PET-MAD-S 1.6 (machine-learned potential) gives the TaNb₂N₃(10-10) surface (R32) (7.4 Å film) a surface energy γ of 3.38 J m-2.
LAK gives the (100) surface of Cd4HgS5 (I-4m2) (6.3 Å film) (remark: doubtful: it includes the strain energy of another functional's geometry) a surface energy γ of 0.50 J m-2.
WC gives the BaNi₂P₂(101) surface (I4/mmm) (7.5 Å film) (remark: doubtful: it includes the strain energy of another functional's geometry) a surface energy γ of 1.10 J m-2.
SevenNet-0 (machine-learned potential) gives the β-tin-type InSb(100) surface (I-4m2) (5.8 Å film) a surface energy γ of 0.18 J m-2.
LDA predicts that the Ru₂GeSi(001) surface (P2₁) (9.5 Å film) (remark: doubtful: it includes the strain energy of another functional's geometry) has a surface energy γ of 2.67 J m-2.
revTPSS predicts that the (11-20) surface of MgCd2SeTe2 (P3m1) (8.9 Å film) (remark: doubtful: it includes the strain energy of another functional's geometry) has a surface energy γ of 0.24 J m-2.
GGA-PBEsol gives the MgGeO₃(100) surface (C2/m) (18.5 Å film) a surface energy γ of 0.36 J m-2.
vdW-DF-cx gives the (110) surface of Co2PdNi2 (I4mm) (3.5 Å film) (remark: doubtful: it includes the strain energy of another functional's geometry) a surface energy γ of 2.69 J m-2.
GGA-PBEsol predicts that the PtPdSi₂(010) surface (Pmn2₁) (5.5 Å film) has a surface energy γ of 1.78 J m-2.
LDA predicts that the LiSbF₂Br₂(100) surface (Pmn2₁) (7.8 Å film) (remark: doubtful: it includes the strain energy of another functional's geometry) has a surface energy γ of 0.20 J m-2.
LDA predicts that the Zr₃CN(0001) surface (R-3) (21.1 Å film) (remark: doubtful: it includes the strain energy of another functional's geometry) has a surface energy γ of 3.03 J m-2.
GGA-PBEsol gives the NaCoO₂(010) surface (Pmmn) (4.3 Å film) a surface energy γ of 0.32 J m-2.
GGA-PBEsol predicts that the Al₃PAs₂(100) surface (I-4m2) (3.9 Å film) (remark: doubtful: it includes the strain energy of another functional's geometry) has a surface energy γ of 0.72 J m-2.
GGA-PBE predicts that the hexagonal LaCl₃(0001) surface (6.6 Å film) has a surface energy γ of 0.34 J m-2.
GGA-PBEsol predicts that the AuCuAl₄(100) surface (I422) (12.3 Å film) has a surface energy γ of 1.29 J m-2.
r²SCAN gives the SnGeSe₂(110) surface (Cmc2₁) (12.5 Å film) a surface energy γ of 0.10 J m-2.